crystal  space group  theory  mean atomic volume [Å³ per atom]
CrGd<sub>6</sub>Si<sub>2</sub>S<sub>14</sub>  #1  r2SCAN  21.2
Ir<sub>4</sub>RuFe<sub>3</sub>  #51  r2SCAN  13.4
AlCu<sub>6</sub>Sc  #200  r2SCAN  13.1
Sn<sub>3</sub>Rh<sub>2</sub>NiSc<sub>3</sub>  #189  r2SCAN  18.1